Computed values

PBE0-D3(BJ)//ωB97X-D3(BJ) predicts that the gas-phase reaction MoH2Cp2 + C6H5OH → MoH2(OC6H5)Cp + CpH (second reactant: a molecular model of a phenolic hydroxyl; surface modeled: an oxidised carbon mask, or a resist) (remark: not checked against measurements; the saddle lies below the separated products; part of the path wasn't followed, so the barrier may be higher) has an activation enthalpy at 298 K (from separated reactants, singlet path) of 152.1 kJ/mol. DFT-LDA gives a bilayer of H-WSTe (S-W-Te from the bottom) on H-WSTe (Te-W-S from the bottom) sliding from AbA BcB to AbA CaC stacking (sites labeled bottom to top, uppercase for anions and lowercase for cations) (remark: not checked against measurements) a 2D elastic constant C11 of one layer of 129.4 N/m and a 2D elastic constant C12 of one layer of 21.4 N/m. r2SCAN meta-GGA predicts that a Zn atom (bonded to 4 O at 1.90 to 2.26 Å) in amorphous Ga-Zn oxide (Ga:Zn = 2:1) (defect-free, quenched sample 4) (remark: such values missed their lab check; a learned potential made the glass) has a quadrupole coupling C_Q of ⁶⁷Zn of 23.9 MHz and a field-gradient asymmetry η of 0.12. optB88-vdW//rev-vdW-DF2 gives the reaction HfCp(NH)Cl* → HfCpCl* + NH* on Hf/N-terminated HfN(100) (remark: the same calculation in rev-vdW-DF2 missed its lab check) an activation barrier from the adsorbed reactant of 2.08 eV. rev-vdW-DF2 predicts that SiHN(CH₃)₂* dissociation to SiN(CH₃)₂* + H* on the CoSi₂(110) surface exposing both Co and Si has a Si-H distance in the transition state (breaking bond) of 2.28 Å, a magnitude of the transition state's imaginary frequency (rigid slab) of 358 cm-1, a net Bader charge on the adsorbate in the transition state of 0.27 e and a zero-point correction to the forward barrier of -0.07 eV. rev-vdW-DF2 predicts that the band of the Si-H stretch of SiH bonded to three Si (one mode per cell) at the reacting site after the step Si2H6(g) → SiH3* + SiH3* (at two bonded surface atoms (bare Si and bare Ge)) on otherwise H-terminated Si(110) (lateral cell size 1.3 nm²) (remark: the product may have lower forms) has a mean length of the stretching bonds of 1.503 Å. optB88-vdW on rev-vdW-DF2 geometries gives an ordered monolayer of the thiol C11H25NS (R-SH → RS* + H*, R = 11-aminoundecyl, H* on a surface anion) on bare anatase TiO2(101) (5.17 molecules per nm², 2 per cell) (remark: not checked against measurements; protons moved, so the layer isn't quite the equation's product) a reaction energy per molecule (from the uncoated surface and the gas, negative if favourable) of -2.20 eV. BEEF-vdW on rev-vdW-DF2 geometries gives an ordered monolayer of the silanetriol C6H7F9O3Si (O-H* + R-Si(OH)3 → O-Si(OH)2R* + H2O, R = 1H,1H,2H,2H-perfluorohexyl) on hydroxyl-terminated α-Al₂O₃(0001) (bridging OH, 15.3 nm⁻²) (grafting density 3.41 molecules/nm², 2 per simulation cell) (remark: not checked against measurements; the silanes aren't cross-linked) a reaction energy per molecule (from the uncoated surface and the gas, negative if favourable) of -0.44 eV. r2SCAN+rVV10 predicts that the reaction WF6 → WF5* + F* (dissociative adsorption) on bare Al(111) surface (1.10 nm² slab cell) (remark: not checked against measurements) has an adsorption energy before reaction (negative if bound) of -1.60 eV and a reaction energy (from the separated reactants to the product) of -1.59 eV. LAK on r2SCAN geometries gives an In atom (bonded to 5 O; to 6 O without the defect; 2.31 Å from the defect) at an O vacancy holding one H (charge +1; as H on metal; the missing O was bonded to 1 In and 2 Ga; nearest metals Ga at 1.9 Å, In at 2.3 Å, Ga at 2.8 Å, In at 3.5 Å and In at 3.6 Å) in amorphous In-Ga oxide (In:Ga = 1:1) (remark: such values missed their lab check, which had only other elements; a learned potential made the glass) a quadrupole coupling C_Q of ¹¹⁵In of 353 MHz. r2SCAN molecular dynamics gives one impact of a neutral 25 eV Ne atom on reconstructed bare β-Si₃N₄(0001) (incidence ⊥ surface, N 1.78 Å off the incident axis at depth 0.8 Å, Si 0.46 Å off it at depth 1.9 Å, slab T = 0 K, depth from the top host atom (+ below, − above)) (remark: one trajectory, not a mean) a kinetic energy of the slab (at 0.8 fs) of 0.00 eV, a kinetic energy of the slab (at 5 fs) of 0.00 eV, a kinetic energy of the slab (at 9.3 fs) of 0.03 eV, a kinetic energy of the slab (at 13.6 fs) of 0.28 eV, a kinetic energy of the slab (at 18.3 fs) of 3.33 eV and a kinetic energy of the slab (at 20.5 fs) of 7.11 eV. HSE06 hybrid DFT predicts that Zn on Sn's site in rutile SnO2 (P42/mnm) (charge 0, spin 1, about C2v symmetry, nucleus: Zn with 4 O at 1.98 to 2.08 Å, part of the defect, 2.32 Å from the atom with the most spin) (remark: a lower, rearranged state exists; the isotropic part lacks core polarization) has a principal ⁶⁷Zn hyperfine value (smallest in size) of -3.73 MHz, a principal ⁶⁷Zn hyperfine value (middle in size) of -3.99 MHz and a principal ⁶⁷Zn hyperfine value (largest in size) of -4.20 MHz. HSE06 hybrid DFT gives an Os dopant on a Hf site (OsHf) in monoclinic hafnium oxide (#14) (charge +2, spin 1, about C1 symmetry, nucleus: Os with 7 O at 1.88 to 2.09 Å, part of the defect and with the most spin) (remark: transition-metal guests' couplings missed their lab check; much of the isotropic part may be the PAW potential's error; the PAW potential made test molecules' isotropic parts too large; the orbital term is left out, and may be large; the isotropic part lacks core polarization; in a test radical the isotropic part was over 25% off the all-electron value) a principal ¹⁸⁹Os hyperfine value (smallest in size) of -262 MHz, a principal ¹⁸⁹Os hyperfine value (middle in size) of -309 MHz and a principal ¹⁸⁹Os hyperfine value (largest in size) of -356 MHz. LAK on r2SCAN geometries gives an O atom (bonded to 3 Ga; 3.62 Å from the defect) at an O vacancy holding one H (charge +1; as H on metal; the missing O was bonded to 1 In, 2 Ga and 1 Zn; nearest metals Ga at 2.0 Å, Zn at 2.1 Å, In at 2.3 Å, Ga at 2.4 Å and Ga at 3.4 Å) in amorphous multicomponent oxide with In, Ga and Zn cations in a mole ratio of 2:3:1 (remark: such values missed their lab check; a learned potential made the glass; includes a lasting rearrangement of the glass) a quadrupole coupling C_Q of ¹⁷O of 4.71 MHz. HSE06 hybrid DFT predicts that Ge on Zr's site next to Sc on Zr's site in monoclinic ZrO2 (P21/c) (charge 0, spin 1/2, about C1 symmetry, nucleus: O with 3 Zr at 2.11 to 2.17 Å and 1 O at 2.16 Å, 2.16 Å from the atom with the most spin) (remark: a lower, rearranged state exists) has a net p spin on the atom (in its PAW sphere) of 0.364 electrons. r2SCAN meta-GGA predicts that Re diffusion via vacancies in nickel monoaluminide (#221) (substitutional on the Al site, paired with V_Al) (remark: not checked against measurements; an upper bound; activation energies built on it missed their lab check) has a migration barrier (in all three dimensions) of 2.26 eV and a top of the highest hop in which the guest moves (above the lowest guest-vacancy pair) of 1.69 eV. harmonic transition-state theory on rev-vdW-DF2 gives the reaction NH3* + O* → NH2* + OH* on Ir(111) precovered with 6.8 CN per nm² (simulation cell of 1.03 nm² in the surface plane) (remark: this method missed its lab check on clean surfaces' barriers; the layer rearranges into a higher form than its reference, and a lower one may exist; the search may have missed a lower arrangement of the layer) a log10 of the forward rate constant in s⁻¹ (200 °C, per site at unit coverages) of -0.6, a log10 of the forward rate constant in s⁻¹ (300 °C, per site at unit coverages) of 1.9, a log10 of the forward rate constant in s⁻¹ (400 °C, per site at unit coverages) of 3.7 and a log10 of the backward rate constant in s⁻¹ (300 °C, per site at unit coverages) of 9.3. HSE06 + transition-state theory with a kT/h prefactor predicts that an unsaturated bond on a Si atom bonded to three other Si atoms, close to the interface of HfO₂ on Si(001) (0.7 Å into the Si from interface 2, the lower (001) face of Si against HfO2, total charge 0, reaction: Si-H + NH3 → Si-NH2 + H2) (remark: one path at one site in one model; an end point may not be fully relaxed; more than one step, with one saddle converged; the products have a lower arrangement; not checked against measurements) has a log10 of the zero-point-corrected reverse rate per second (at 125 °C) of -2.9 and a log10 of the zero-point-corrected reverse rate per second (at 400 °C) of 3.8. B3LYP-D4/C-PCM predicts that the second transition state in the aqueous cleavage of the Si-Si bond of SiF3-Si(SiH3)(GeH3)2 (a cluster model of SiGe) by HF2⁻ (3 further explicit waters, etchant at 1 mol/L, associative path; at this point: Si-F forms and H transfer) has a Si-Si distance (bond to the leaving group) of 2.369 Å, a magnitude of the imaginary frequency of 126 cm-1, a Si-F distance (forming bond) of 2.387 Å and an angle between the forming bond and the bond to the leaving group of 80 degrees. r2SCAN meta-GGA predicts that wurtzite-phase GaN in which phosphorus occupies 2.08% of the anion positions (Ga₄₈PN₄₇ periodic cell, no epitaxial constraint, relaxed lattice, free of domain walls) (remark: not checked against measurements) has a piezoelectric constant e33 of 0.69 C/m², a piezoelectric constant e31 of -0.39 C/m², a piezoelectric constant e15 of -0.27 C/m² and a piezoelectric constant e31,f of a clamped film of -0.55 C/m². r2SCAN on HSE06 geometries gives the Mg-Ge pair (MgAl–GeAl) in aluminum nitride (charge +1, spin 1/2, about Cs symmetry, nucleus: N with 3 Al at 1.91 Å and 1 Mg at 2.20 Å, with the most spin) a quadrupole coupling eQVzz/h of ¹⁴N of 4.10 MHz and a net spin on the atom (in its Voronoi cell) of 0.528 electrons. r2SCAN meta-GGA predicts that an O atom (bonded to 4 In; 2.31 Å from the defect) at interstitial H (charge +1; as a hydroxyl; nearest metals In at 2.4 Å, In at 2.4 Å, In at 2.5 Å, In at 2.7 Å and In at 3.5 Å) in In₂O₃ in the amorphous phase (remark: not checked against measurements; a learned potential made the glass; the structure isn't a minimum in HSE06; without the cell's charged background, about 0.2 eV higher per unit of positive charge; with the core hole its sign may differ) has an initial-state O 1s binding-energy shift (relative to its element's mean in the defect-free film) of -0.11 eV and an initial-state O 1s binding-energy shift (relative to the same atom without the defect) of -0.11 eV. r2SCAN ΔSCF on HSE06 geometries gives an O atom (bonded to 3 Hf at 2.08 to 2.17 Å; 0.8 Å into the amorphous HfO2 from the interface) in a stack of amorphous HfO2 on amorphous In3GaZn2O8 (remark: atoms' shifts narrowly missed their lab check; one small model of the interface) a core-level O 1s binding-energy shift (relative to the mean line inside the amorphous HfO2) of 0.11 eV. transition-state theory on RPBE//r2SCAN+rVV10 gives the reaction H(g) + CH3* → CH4(g) (abstraction by a radical) at a surface Si atom on otherwise H-covered 3C-SiC(001)-2×1 (a neighbouring Si bears H, 1.52 nm² cell) (remark: r2SCAN+rVV10 missed its lab check on barriers; a higher saddle may lie on the way) a log10 of the rate of crossing the barrier in s⁻¹ (from the gas at 1 Torr, per free site, 1100 °C) of 2.7, a log10 of the rate of crossing the barrier in s⁻¹ (from the gas at 1 Torr, per free site, 1350 °C) of 3.1 and a log10 of the rate of crossing the barrier in s⁻¹ (from the gas at 1 Torr, per free site, 1600 °C) of 3.4.